Simulation summary

ωB97M-V/SMD//B3LYP-D4 gives HF + GeHF(SiH3)2 → GeHF2(SiH3) + SiH4 (in water) (undissociated molecules at 1 mol/L in pure water, no explicit solvent) (remark: checked against only a few measurements; the continuum hydrates HF too weakly) a reaction free energy at 25 °C of -58.6 kJ/mol and a reaction electronic energy of -49.7 kJ/mol.

DD-PBE0 gives Cl on O's site in amorphous In-Ga-Zn oxide (In:Ga:Zn = 1:3:2) (Fermi level at the conduction band minimum, against ½Cl2 and ½O2) (remark: a learned potential made the glass; not checked against measurements) a standard deviation of the defect formation energy across sites (q = +1) of 0.30 eV.

a collision-limit estimate on PBE0-D3(BJ) predicts that the gas-phase reaction ZnCl2(thf) → ZnCl2 + THF (thf: tetrahydrofuran) (remark: not checked against measurements) has an upper bound on log10(k∞/s⁻¹) at 200 °C of 9.3, an upper bound on log10(k∞/s⁻¹) at 300 °C of 10.7 and an upper bound on log10(k∞/s⁻¹) at 400 °C of 11.7.

r²SCAN+rVV10 predicts that fluorinated α-Al2O3(0001), with 15.3 bridging F per nm², after replacing 2.9 O per nm² by 2 F each (1.37 nm² cell) (remark: a rebuilt layer, which a real surface needn't reach; from a provisional projection) has a mean F-Al ICOHP for added fluorine bonded to 2 Al of -4.97 eV and an average F–Al ICOBI of added F atoms coordinated to 2 Al of 0.36.

DFT-r2SCAN gives an O atom (neighbours Ga at 1.85 Å (which has 5 O), Ga at 2.03 Å (4 O), Zn at 2.04 Å (5 O), In at 2.15 Å (6 O); 2.8 Å from the defect) at an O vacancy (charge +1; the missing O was bonded to 2 Ga; nearest metals Ga at 1.9 Å, Ga at 2.4 Å, Zn at 2.7 Å, Ga at 2.9 Å and Zn at 3.0 Å) in amorphous phase of In-Ga-Zn-O with 1:4:1 cation stoichiometry (remark: a learned potential made the glass; this form is never the stable one in HSE06) a s contribution to the local spin moment in the PAW sphere of 0.008 electrons and an on-site p spin magnetisation within the PAW radius of 0.044 electrons.

r²SCAN on HSE06 geometries predicts that Tl on Si's site in diamond cubic Si (space group Fd-3m) (charge 0, spin 1/2, about C3v symmetry, nucleus: Si with 3 Si at 2.32 to 2.35 Å and 1 Tl at 2.53 Å, 4.14 Å from the atom with the most spin, mean of 3 alike) (remark: probably depends on the cell's size) has an atomic spin population (Voronoi partitioning) of 0.020 electrons.

r²SCAN+rVV10 gives wurtzite Zn0.67Mg0.33O with Na on 4.17% of the cation sites and compensating vacancies on 2.08% of the O sites (stress-free, one quasi-random Zn30Mg16Na2O47 cell, single domain) an e33 (clamped-ion) of -0.41 C m⁻², an e33^int of 1.95 C m⁻² and a clamped-ion elastic constant C33 of 275 GPa.

optB88-vdW//r²SCAN+rVV10 predicts that the reaction Ru(PhEt)(Et-chd) → Ru(PhEt)* + Et-chd (Ru(PhEt)(Et-chd) = (1-ethyl-1,4-cyclohexadiene)(ethylbenzene)ruthenium) at a full inhibitor layer of bis(dimethylamino)dimethylsilane (bound by SiMe2(NMe2)2 + H* → SiC4H12N* + C2H7N; 2.1 per nm²), less one molecule per cell, on amorphous SiO2 surface bearing 4.1 OH groups per nm² (1.45 nm² cell) (remark: not checked against measurements; from a constrained structure, not a true saddle; one patch of a glass that a learned potential made; the constraint may raise the top; the products lie above the transition state; the reference layer relaxed to a lower form; the slab has a lower form) has a transition-state energy relative to the separated reactants of 1.73 eV and a ΔETS, inhibited minus uninhibited surface, each at its best site of 1.75 eV.

PBE0-D3(BJ)//ωB97X-D3(BJ) gives the gas-phase DEA reaction MoCl4 + e⁻ → MoCl3⁻ + Cl (remark: not checked against measurements) a thermodynamic energy threshold E_thr at 0 K of 1.03 eV.

r²SCAN with semicore states gives an O atom (bonded to 3 In and 1 Zn at 2.10 to 2.33 Å) in amorphous phase of In-Ga-Zn-O with 5:1:3 cation stoichiometry (defect-free, quenched sample 4) (remark: such values missed their lab check; a learned potential made the glass) a ¹⁷O quadrupole coupling constant (C_Q) of -2.01 MHz.

a mean-field microkinetic model on optB88-vdW//rev-vdW-DF2 (worse than guessing on published processes) gives thermal atomic layer deposition of CoSi on the Co/Si-terminated (100) surface of CoSi by sequential exposure to Co(tmeda)Cl2 and Si2H6 (doses: 10 Pa for 2 s then 100 Pa for 10 s, with 5 s purges, tmeda: tetramethylethylenediamine) (remark: this model missed its lab check; growth from the precursor alone may be false; the precursor already loosens a ligand as it lands; the model has no sink for the precursor's carbon, so any that stays limits growth; some by-products' volatility is assumed; self-limited growth, off the film's composition, with solid C favoured; the amount may depend on the film's assumed reach) a net growth per cycle of cobalt at a deposition temperature of 300 °C of 20 atoms/nm² and a net growth per cycle of silicon at a deposition temperature of 300 °C of 40 atoms/nm².

r²SCAN+rVV10 gives the reaction MoO2Cl2 → MoO2Cl* + Cl* at a full inhibitor layer of butylphosphonic acid (bound by BuPO3H2 → PC4H10O3* + ½ H2; 5.9 per nm²), less one molecule per cell, on clean (110) surface of molybdenum (1.54 nm² cell) (remark: the reference layer relaxed to a lower form) a shorter reacting Mo–Cl bond distance at the saddle point of 2.52 Å, a TS Mo···Cl distance, longer reacting contact of 2.82 Å and a reacting Mo–Mo distance in the transition state of 2.69 Å.

r²SCAN + a Boltzmann-Landauer line model gives a polycrystalline C11b WSi2 interconnect line with no liner (trench twice as deep as wide, 295 K, diffuse walls, grains as long as the conductor is wide) (remark: not checked against measurements; some of the line model's inputs missed their lab checks; the grain boundaries' resistance may depend on the cell; the grain boundaries' resistance may not be converged; another form of a grain boundary would change it) a resistivity added by grain-boundary scattering (10 nm wide trench) of 183 μΩ cm and a resistivity added by grain-boundary scattering (20 nm wide trench) of 91.4 μΩ cm.

r²SCAN ΔSCF on r²SCAN+rVV10 geometries gives a surface Co atom (bonded to 4 Si, and to N of the adsorbate; 0.7 Å above the adsorbate-free surface's top heavy atom) beside reacted N2O (split into N2 (on Co) and O (on Si)) on clean Si-Co-Si trilayer-terminated CoSi2(111) (coverage 0.91 per nm²) (remark: its lab check passed, but had no case like this; other products may be lower) a binding energy offset of the cobalt 2p3/2 photoemission peak from the substrate's own peak of -0.34 eV, a Co 2p3/2 core-level shift excluding final-state screening, relative to the same line of the substrate of -0.02 eV and a final-state component of the Co 2p3/2 CLS (referenced to the substrate line) of -0.32 eV.

rev-vdW-DF2 gives an adatom of H on the S face on free-standing monolayer MoSSe (Janus 2H) (remark: not checked against measurements) a binding energy of the free neutral atom to the sheet (positive if bound) of 0.86 eV.

HSE06 on r²SCAN geometries gives an O atom (bonded to 3 In; 3.35 Å from the defect) at interstitial H (charge -1; as H on metal; nearest metals In at 2.0 Å, In at 2.0 Å, In at 2.8 Å, In at 2.9 Å and In at 3.0 Å) in amorphous phase of In-Ga-Zn-O with 3:1:1 cation stoichiometry (remark: such values missed their lab check; a learned potential made the glass; usually not the lowest form at this charge; includes a lasting rearrangement of the glass) a ¹⁷O quadrupole coupling constant (C_Q) of 5.57 MHz.

r²SCAN+rVV10 gives a substrate-free ZrO2 film 5 cation layers thick, cut parallel to the (-111) plane of the monoclinic P21/c crystal (with 3 H2O taken up on each face per 44 Å² cell) (remark: not checked against measurements) a cation sublattice layer spacing L1–L2 (L1 at the surface, both faces averaged) of 3.157 Å and a cation sublattice layer spacing L2–L3 (L1 at the surface, both faces averaged) of 3.167 Å.

DFT-r2SCAN predicts that V_O with 2 added F near the a-Al2O3/a-InGaZnO4 interface (2.4 Å into the amorphous InGaZnO4 from interface 1) (remark: one site in one model; not checked against measurements) has a binding energy of 2 F relative to free atoms (positive = bound), in charge state 0 before and after of 10.35 eV.

HSE06-D3(BJ)//r²SCAN+rVV10 gives the reaction N-AlMe2* + H → N-AlMe(CH2)* + H2 (hydrogen abstraction by a radical; following N-H* + AlMe3 → N-AlMe2* + CH4; the grafted Al is bonded to one N and one NH2 of the surface) on AlN(10-10) with NH2 and H coadsorbed on all surface Al and N sites, respectively (one per site) (0.93 nm² cell) a computed E_gap (thin slab, incl. surface states, before reaction) of 4.93 eV, a vacuum-aligned highest occupied eigenvalue of the initial slab of -6.18 eV, a pre-reaction slab LUMO (vs. vacuum) of -1.25 eV, a computed gap between the highest occupied and lowest unoccupied levels of the thin slab at the transition state (surface states included) of 3.07 eV, a computed band gap of the thin slab after the reaction step (surface states included, any gas-phase product removed) of 3.61 eV and a vacuum-referenced highest occupied level of the reacted slab once any volatile product has desorbed of -5.82 eV.

r²SCAN+rVV10 gives individual Zr atom on a free-standing graphene membrane with one C vacancy, its 3 undercoordinated neighbours replaced by N (at the transition state for passing through) an out-of-plane distance from the center plane of the sheet of 1.34 Å, a Bader charge of Zr of 1.75 e, a shortest Zr–N distance d_min of 1.91 Å, a shortest Zr–C distance d_min of 2.57 Å and an E_def of the sheet of 4.44 eV.

RPBE on r²SCAN geometries gives a Ni-on-W substitution in WC (space group #187) (rich limits set by the pure elements or spontaneous vacancies, ignoring other compounds) (remark: not checked against measurements) a solution energy of Ni under W-rich conditions, relative to bulk Ni of 3.26 eV and a solution energy of Ni under C-rich conditions, relative to bulk Ni of 2.85 eV.

DFT-PBEsol predicts that antipolar orthorhombic (Pbca) HfO2 with Sr on 3.12% of the cation sites and compensating vacancies on 1.56% of the O sites (clamped to the polar phase's (111) plane at +2% biaxial strain, in its own lowest orientation, one quasi-random Hf31SrO63 cell) (remark: not checked against measurements) has a shortest pseudocubic lattice parameter of 5.060 Å, a length of the middle pseudocubic axis of 5.106 Å and a longest edge of the pseudocubic cell of 5.278 Å.

rev-vdW-DF2//r²SCAN+rVV10 gives the reaction Ga(hfac)* + F* + Hhfac(g) → Ga(hfac)2* + HF(g) at a top Ga atom (originally bonded to 5 F) on GaF3(01-12) at its fivefold site (2.01 nm² cell) (remark: not checked against measurements; a state may be metastable) a reaction energy ΔE for taking up the ligand of 0.87 eV.

CCSD(T)//PBE0-D3(BJ) predicts that the gas-phase reaction BMe2(O2CH) → BHMe2 + CO2 (remark: not checked against measurements) has a one-step enthalpy of the transition state relative to the reactants at 298 K of 147.5 kJ/mol.